First-principles data

formula & space group & system & functional & result \\
\hline
gaseous RuOBrF3 & - & - & ωB97X-D3(BJ) & permanent dipole moment 2.28 D \\
cubic W (tungsten) & Im3̄m & randomly distributed Zn_W substitutional defects, 3.0 defects per 100 lattice sites & LDA on PBEsol geometries & DOS at EF 0.45 states/(eV atom) \\